Calculations on Ca4MgAu intermetallic (F-43m) with PBEsol yield a polycrystalline Poisson's ratio ν (Hill average) of 0.327.

Calculations on a neutral vacant scandium site in calcium scandium antimonide CaScSb (I4/mmm) (supercell size: 30 atoms, reference: pure elements) with vdW-DF3-opt2 (remark: doubtful: it includes the strain energy of another functional's geometry) yield a formation enthalpy of 0.69 eV.

With BEEF-vdW, we obtain for the (0 0 1) surface plane of Hf5NbRu6 intermetallic (Immm) (film 6.8 angstroms in thickness) an electronic density of states near the Fermi level (within about 0.2 eV) of 0.714 states/eV per atom.

With AM05, we obtain for the (100) surface of Sc2HfGe2 (P4/mbm) (3.6 Å film) (remark: doubtful: it includes the strain energy of another functional's geometry) a surface energy of 2.05 J/m².